Computed values

Q: What does RPBE give for Cr diffusion along the coincidence interface of Cu(111) with β-Si3N4(0001) (matched at 9:1 surface cells, rotated by 0°, Si3N4 strained by -0.3% and -0.3%) (remark: the same calculation in r2SCAN missed its lab check; an idealized interface)?
A: The Em(Cr_Cu–V_Cu) along [-101] is 1.02 eV, the Em(Cr_Cu–V_Cu) along [1-21] is 1.02 eV, the Em(Cr_i) along [-101], interstitial or interstitialcy is 1.47 eV and the Em(Cr_i) along [1-21], interstitial or interstitialcy is 1.47 eV.